formula & space group & case & functional & density of states within about 0.2 eV of the Fermi level [states/eV per atom] \\
\hline
monoclinic tungsten tin sulfide (WSnS$_4$) & C2/m, #12 & 2D form, 4 layers & r2SCAN+rVV10 & 0.263 \\